DFT results

Crystal & Functional & Elastic constant C12 [GPa] & Elastic constant C44 [GPa] & Largest spin moment on one atom [μB] & Poisson's ratio (Hill average) & Longitudinal speed of sound in a polycrystal [km/s] & Transverse speed of sound in a polycrystal [km/s] & experiment \\
\hline
CsCl-type MnRh & PBEsol & 163.3 & 123.9 & 3.385 & 0.299 & 5.836 & 3.123 & MnRh (tetragonal CuAu (L1_0) type, P4/mmm): ordered moment = 2.3 μB (for Mn, 77 K, neutron diffraction) \\